First-principles data

When Au$_3$BaSr [Amm2] (at 4 GPa) is calculated with SOGGA, the mean atomic volume is 25 Å^3/atom.